P-3m1 Tm2O2S(0001) on P63/mmc MoTe2(0001) by r2SCAN+rVV10 with HSE06 band edges (remark: 4f levels left out) => hole barrier from Tm₂O₂S into MoTe₂ -0.745 eV, electron barrier from MoTe₂ into Tm₂O₂S 2.18 eV
AlGaAs (Al content 68.75%)/Ge interface on AlAs₀.₇₅P₀.₂₅(110) by HSE06 with spin–orbit coupling => hole barrier from Al₀.₆₈₇₅Ga₀.₃₁₂₅As into Ge -1.05 eV, computed bandgap of Al₀.₆₈₇₅Ga₀.₃₁₂₅As 1.87 eV, computed bandgap of Ge 0.668 eV
RuAl₂(001) on a LiC(112) substrate, fit 2 by r2SCAN+rVV10 => ideal work of separation (W_sep) 1.66 J m⁻², shortest film–substrate distance 1.98 Å, interface dipole 1.15 eV
Nb₂O₅(100) on a Sr₃P₂O₈(0001) substrate by r2SCAN+rVV10 => ideal work of separation (W_sep) 0.571 J m⁻², shortest film–substrate distance 2.67 Å, interface dipole 0.710 eV
Sc₃InN(110) on a ZnGeAs₂(110) substrate by r2SCAN+rVV10 (remark: this method failed a lab check: work of separation) => ideal work of separation (W_sep) 1.99 J m⁻²
Se(10-10) on a Si(111) substrate by r2SCAN+rVV10 => shortest film–substrate distance 2.27 Å
AlN/AlGaN (Al content 6.25%) interface on AlN(0001) by HSE06 with spin–orbit coupling (remark: this method failed a lab check: barrier for holes) => hole barrier from AlN into Al₀.₀₆₂₅Ga₀.₉₃₇₅N -0.837 eV
CuAu₃(100) on a HgI₂(001) substrate by r2SCAN+rVV10 (remark: this method failed a lab check: work of separation) => ideal work of separation (W_sep) 0.776 J m⁻²